Computed values

At the transition-state theory on rev-vdW-DF2//r2SCAN+rVV10 (no better than guessing on published processes) level, the initial uptake of (ethylcyclopentadienyl)(pyrrolyl)ruthenium after the inhibitor (dimethylamino)trimethylsilane (100 Pa; a layer with a one-molecule gap in each cell wherever it stays, which leaves SiOCH with none) on clean Cu(111) vs. SiOCH modelled as methylated a-SiO2 with 2.8 Si-CH3/nm² and 1.4 OH/nm² (precursor gas at 10 Pa) (remark: this method missed its lab check on sticking probabilities; first steps on ideal surfaces, not a film's selectivity; one patch of a glass that a learned potential made; the limits are for a further step that takes 1 s or no time; the slab may have a lower form; this approach missed its lab check on selectivity; uptake on Cu(111) may be too high) shows a lower limit of log_10[R_uptake(Cu(111))/R_uptake(SiOCH)] at 150 °C of 3.6, a lower limit of log_10[R_uptake(Cu(111))/R_uptake(SiOCH)] at 250 °C of 2.2, a lower limit of log_10[R_uptake(Cu(111))/R_uptake(SiOCH)] at 350 °C of 1.4, a log10(uptake rate on Cu(111) / uptake rate on SiOCH) at 150 °C, upper limit of 12.8, a log10(uptake rate on Cu(111) / uptake rate on SiOCH) at 250 °C, upper limit of 4.7 and a log10(uptake rate on Cu(111) / uptake rate on SiOCH) at 350 °C, upper limit of 3.4.